Simulation summary

formula, case, theory, result
gas-phase reaction InCl2(NEtMe) → InCl2(NHMe) + C2H4, -, ωB97M-V, transition-state imaginary wavenumber (magnitude) 1164 cm-1; breaking C-H bond length in the transition state 1.707 Å; breaking N-C bond length in the transition state 1.566 Å; TS N-H bond distance (bond being made) 1.149 Å
the gas-phase reaction BMe2(OEt) → BMe2(OH) + C2H4, -, PBE0-D3(BJ), transition-state imaginary wavenumber (magnitude) 1671 cm-1; breaking C-H bond length in the transition state 1.334 Å; breaking O-C bond length in the transition state 2.007 Å; TS O-H bond distance (bond being made) 1.321 Å
gas-phase reaction Rh(iPr-amd)(C2H4)2 + NH3 → Rh(NH2)(C2H4)2 + HiPr-amd, "iPr-amd: N,N'-diisopropylacetamidinato", PBE0-D3(BJ), transition-state imaginary wavenumber (magnitude) 1142 cm-1; breaking N-H bond length in the transition state 1.294 Å; breaking Rh-N bond length in the transition state 3.060 Å; TS N-H bond distance (bond being made) 1.272 Å; TS Rh-N bond distance (bond being made) 2.059 Å
gas-phase reaction BH3 + H2O → BH2(OH) + H2, -, PBE0-D3(BJ), "transition-state imaginary wavenumber (magnitude) 1343 cm-1; breaking O-H bond length in the transition state 1.263 Å; breaking B-H bond length in the transition state 1.333 Å; rTS(H-H, forming) 1.027 Å; TS B-O bond distance (bond being made) 1.578 Å"
the gas-phase reaction Ta(OMe)5 + HF → TaF(OMe)4 + MeOH, -, PBE0-D3(BJ), transition-state imaginary wavenumber (magnitude) 54 cm-1; breaking F-H bond length in the transition state 0.969 Å; breaking Ta-O bond length in the transition state 2.007 Å; TS O-H bond distance (bond being made) 1.533 Å; TS Ta-F bond distance (bond being made) 2.887 Å
the gas-phase reaction Nb(NEt2)5 → Nb(NHEt)(NEt2)4 + C2H4, -, PBE0-D3(BJ), transition-state imaginary wavenumber (magnitude) 735 cm-1; breaking C-H bond length in the transition state 1.714 Å; breaking N-C bond length in the transition state 1.548 Å; TS N-H bond distance (bond being made) 1.133 Å
gas-phase reaction SiF3N(CH3)2 → CH3NCH2 + SiHF3, -, PBE0-D3(BJ), TS imaginary mode frequency (absolute value) 878 cm-1; C-H bond length in the transition state (breaking bond) 1.826 Å; Si-N bond length in the transition state (breaking bond) 1.812 Å; Si···H distance in the TS geometry (bond making) 1.658 Å
the gas-phase reaction RuHF2 → RuF + HF, -, PBE0-D3(BJ), transition-state imaginary wavenumber (magnitude) 896 cm-1; breaking Ru-H bond length in the transition state 1.717 Å; breaking Ru-F bond length in the transition state 2.063 Å; TS F-H bond distance (bond being made) 1.157 Å
gas-phase reaction InBr3 + H2S → InBr2(SH) + HBr, -, PBE0-D3(BJ), transition-state imaginary wavenumber (magnitude) 82 cm-1; breaking S-H bond length in the transition state 2.017 Å; breaking In-Br bond length in the transition state 2.882 Å; TS Br-H bond distance (bond being made) 1.521 Å; TS In-S bond distance (bond being made) 2.451 Å
gas-phase reaction Te(OtBu)2 + H2O → Te(OH)(OtBu) + tBuOH, -, ωB97M-V, transition-state imaginary wavenumber (magnitude) 325 cm-1; breaking O-H bond length in the transition state 1.403 Å; breaking Te-O bond length in the transition state 2.152 Å; TS O-H bond distance (bond being made) 1.071 Å; TS Te-O bond distance (bond being made) 2.264 Å
gas-phase reaction SiCl4 + HF → SiFCl3 + HCl, -, PBE0-D3(BJ), transition-state imaginary wavenumber (magnitude) 670 cm-1; breaking F-H bond length in the transition state 1.241 Å; breaking Si-Cl bond length in the transition state 2.387 Å; TS Cl-H bond distance (bond being made) 1.454 Å; TS Si-F bond distance (bond being made) 1.801 Å
gas-phase reaction AsH2(NEt2) → AsH2(NHEt) + C2H4, -, PBE0-D3(BJ), transition-state imaginary wavenumber (magnitude) 1158 cm-1; breaking C-H bond length in the transition state 1.696 Å; breaking N-C bond length in the transition state 1.573 Å; TS N-H bond distance (bond being made) 1.150 Å
gas-phase reaction Mo(NMe2)4 + HF → MoF(NMe2)3 + HNMe2, -, ωB97M-V, transition-state imaginary wavenumber (magnitude) 151 cm-1; breaking F-H bond length in the transition state 1.063 Å; breaking Mo-N bond length in the transition state 2.049 Å; TS N-H bond distance (bond being made) 1.381 Å; TS Mo-F bond distance (bond being made) 2.782 Å
gas-phase reaction SnCl3(OtBu) → SnCl3(OH) + Me2C=CH2, -, PBE0-D3(BJ), transition-state imaginary wavenumber (magnitude) 1139 cm-1; breaking C-H bond length in the transition state 1.231 Å; breaking O-C bond length in the transition state 2.244 Å; TS O-H bond distance (bond being made) 1.443 Å
the gas-phase reaction Cu(thd)2 + H2 → CuH(thd) + Hthd, "thd: 2,2,6,6-tetramethyl-3,5-heptanedionato", PBE0-D3(BJ), transition-state imaginary wavenumber (magnitude) 855 cm-1; internuclear distance of the partially broken H-H bond in the activated complex 0.968 Å; breaking Cu-O bond length in the transition state 2.787 Å; TS O-H bond distance (bond being made) 1.290 Å; TS Cu-H bond distance (bond being made) 1.646 Å
gas-phase reaction HfCl3(OEt) → HfCl3(OH) + C2H4, -, PBE0-D3(BJ), transition-state imaginary wavenumber (magnitude) 1461 cm-1; breaking C-H bond length in the transition state 1.262 Å; breaking O-C bond length in the transition state 2.111 Å; TS O-H bond distance (bond being made) 1.469 Å
gas-phase reaction Ga(tBu)3 + H2O → Ga(tBu)2(OH) + isobutane, -, PBE0-D3(BJ), transition-state imaginary wavenumber (magnitude) 1327 cm-1; breaking O-H bond length in the transition state 1.220 Å; breaking Ga-C bond length in the transition state 2.315 Å; TS C-H bond distance (bond being made) 1.453 Å; TS Ga-O bond distance (bond being made) 2.027 Å
gas-phase reaction AsH2(OtBu) → AsH2(OH) + Me2C=CH2, -, PBE0-D3(BJ), transition-state imaginary wavenumber (magnitude) 1464 cm-1; breaking C-H bond length in the transition state 1.299 Å; breaking O-C bond length in the transition state 2.103 Å; TS O-H bond distance (bond being made) 1.327 Å
gas-phase reaction In(iPr-fmd)3 + H2O → In(OH)(iPr-fmd)2 + HiPr-fmd, "iPr-fmd: N,N'-diisopropylformamidinato", ωB97M-V, transition-state imaginary wavenumber (magnitude) 232 cm-1; breaking O-H bond length in the transition state 1.114 Å; breaking In-N bond length in the transition state 3.362 Å; TS N-H bond distance (bond being made) 1.386 Å; TS In-O bond distance (bond being made) 2.222 Å
gas-phase reaction AsH2(NEtMe) → AsH3 + MeN=CHMe, -, ωB97M-V, transition-state imaginary wavenumber (magnitude) 1148 cm-1; breaking C-H bond length in the transition state 1.308 Å; breaking As-N bond length in the transition state 2.491 Å; TS As-H bond distance (bond being made) 1.864 Å
the gas-phase reaction NbEt5 + NH3 → NbEt4(NH2) + C2H6, -, PBE0-D3(BJ), transition-state imaginary wavenumber (magnitude) 1349 cm-1; breaking N-H bond length in the transition state 1.321 Å; breaking Nb-C bond length in the transition state 2.469 Å; TS C-H bond distance (bond being made) 1.383 Å; TS Nb-N bond distance (bond being made) 2.198 Å
the gas-phase reaction WCl6 + NH3 → WCl5(NH2) + HCl, -, PBE0-D3(BJ), transition-state imaginary wavenumber (magnitude) 264 cm-1; breaking N-H bond length in the transition state 1.133 Å; breaking W-Cl bond length in the transition state 3.585 Å; TS Cl-H bond distance (bond being made) 1.699 Å; TS W-N bond distance (bond being made) 2.144 Å
gas-phase reaction NiI2 + H2 → NiHI + HI, -, PBE0-D3(BJ), transition-state imaginary wavenumber (magnitude) 468 cm-1; internuclear distance of the partially broken H-H bond in the activated complex 1.942 Å; breaking Ni-I bond length in the transition state 2.826 Å; TS I-H bond distance (bond being made) 1.639 Å; TS Ni-H bond distance (bond being made) 1.529 Å
the gas-phase reaction TaF4(OtBu) → TaF4(OH) + Me2C=CH2, -, PBE0-D3(BJ), transition-state imaginary wavenumber (magnitude) 233 cm-1; breaking C-H bond length in the transition state 1.136 Å; breaking O-C bond length in the transition state 2.719 Å; TS O-H bond distance (bond being made) 1.829 Å
gas-phase reaction InH2(OiPr) → InH3 + Me2CO, -, PBE0-D3(BJ), transition-state imaginary wavenumber (magnitude) 654 cm-1; breaking C-H bond length in the transition state 1.718 Å; breaking In-O bond length in the transition state 2.231 Å; TS In-H bond distance (bond being made) 1.858 Å
gas-phase reaction Zn(OtBu)2 + NH3 → Zn(NH2)(OtBu) + tBuOH, -, PBE0-D3(BJ), transition-state imaginary wavenumber (magnitude) 1091 cm-1; breaking N-H bond length in the transition state 1.311 Å; breaking Zn-O bond length in the transition state 2.034 Å; TS O-H bond distance (bond being made) 1.198 Å; TS Zn-N bond distance (bond being made) 1.953 Å
the gas-phase reaction HfCp(NMe2)3 + H2O → Hf(NMe2)3(OH) + CpH, -, PBE0-D3(BJ), transition-state imaginary wavenumber (magnitude) 1044 cm-1; breaking O-H bond length in the transition state 1.282 Å; breaking Hf-C bond length in the transition state 3.768 Å; TS C-H bond distance (bond being made) 1.354 Å; TS Hf-O bond distance (bond being made) 2.094 Å
gas-phase reaction La(OMe)3 + H2O → La(OH)(OMe)2 + MeOH, -, PBE0-D3(BJ), transition-state imaginary wavenumber (magnitude) 734 cm-1; breaking O-H bond length in the transition state 1.212 Å; breaking La-O bond length in the transition state 2.410 Å; TS O-H bond distance (bond being made) 1.209 Å; TS La-O bond distance (bond being made) 2.443 Å
gas-phase reaction CH3CH(CH3)CHC(CH3)CH3 → Hdmpd + H2, "Hdmpd: 2,4-dimethyl-1,3-pentadiene", PBE0-D3(BJ), TS imaginary mode frequency (absolute value) 1073 cm-1; shortest C-H distance in the transition state (breaking bond) 1.638 Å; longest C-H distance in the transition state (breaking bond) 1.646 Å; transition-state H–H distance for the bond being formed 0.901 Å
gas-phase reaction AlMe2(OiPr) + H2O → AlMe(OH)(OiPr) + CH4, -, PBE0-D3(BJ), transition-state imaginary wavenumber (magnitude) 1207 cm-1; breaking O-H bond length in the transition state 1.189 Å; breaking Al-C bond length in the transition state 2.126 Å; TS C-H bond distance (bond being made) 1.483 Å; TS Al-O bond distance (bond being made) 1.866 Å
gas-phase reaction Fe(iPr-amd)2 + NH3 → Fe(NH2)(iPr-amd) + HiPr-amd, "iPr-amd: N,N'-diisopropylacetamidinato", PBE0-D3(BJ), transition-state imaginary wavenumber (magnitude) 1103 cm-1; breaking N-H bond length in the transition state 1.313 Å; breaking Fe-N bond length in the transition state 2.986 Å; TS N-H bond distance (bond being made) 1.272 Å; TS Fe-N bond distance (bond being made) 2.011 Å
gas-phase reaction Ge(NMe2)4 + HF → GeF(NMe2)3 + HNMe2, -, PBE0-D3(BJ), transition-state imaginary wavenumber (magnitude) 159 cm-1; breaking F-H bond length in the transition state 1.416 Å; breaking Ge-N bond length in the transition state 2.021 Å; TS N-H bond distance (bond being made) 1.079 Å; TS Ge-F bond distance (bond being made) 2.341 Å